First-principles data

cubic BN, vanadium replacing B, charge 0, spin 1, about Td symmetry, nucleus: B with 4 N at 1.56 to 1.57 Å, 4.42 Å from the atom with the most spin, mean of 12 alike by HSE06 hybrid DFT (remark: in a test radical the isotropic part was over 25% off the all-electron value) => a_iso(¹¹B) -0.02 MHz, ¹¹B anisotropic hyperfine constant b (A∥ = a + 2b) 0.27 MHz